Simulation summary

HSE run on Sn on Ga's site with added H near the interface of amorphous HfO2 on amorphous InGaZnO4, 2.4 Å into the amorphous InGaZnO4 from interface 2 (remark: one site in one model; not checked against measurements) finished: passivation reaction energy referenced to H2 molecules, with the Fermi level at mid-gap of amorphous InGaZnO4 (negative = exothermic) = -1.81 eV
HISS run on an O vacancy with added 2 H near the interface of SiO2 on 4H-SiC(11-20), 0.6 Å into the amorphous SiO2 from interface 1 (remark: one site in one model; the passivant doesn't stay bonded at the defect; not checked against measurements) finished: energy of the passivation reaction with atoms taken from or returned to H2 molecules, for a Fermi level in the middle of the 4H-SiC band gap (negative when exothermic) = -1.37 eV
r²SCAN run on F on N's site with added H near the interface of SiO2 on the polar faces of GaN, depth 3.2 Å in the GaN, Ga-polar (0001) face against SiO2, interface 1 (remark: one site in one model; not checked against measurements) finished: passivation reaction energy Er (products minus reactants) using H2 molecules as the reference, with the Fermi level halfway between the GaN band edges = 0.48 eV
HSE run on Ga vacancy with added 3 H near the interface of Si3N4 on the polar faces of Al0.25Ga0.75N, within Al0.25Ga0.75N at 3.2 Å from interface 1, formed by Si3N4 and the metal-polar (0001) surface of Al0.25Ga0.75N (remark: one site in one model; not checked against measurements) finished: passivation reaction energy Er (products minus reactants) using H2 molecules as the reference, with the Fermi level halfway between the Al0.25Ga0.75N band edges = -7.04 eV
r²SCAN run on P on Si's site with added H near the interface of SiO2 on Si(001), 7.8 Å into the Si from interface 1 (remark: one site in one model; the passivant doesn't stay bonded at the defect; not checked against measurements) finished: reaction energy ΔE for passivation with a reservoir of H2 molecules (Fermi level in the middle of the silicon band gap, negative when exothermic) = 1.14 eV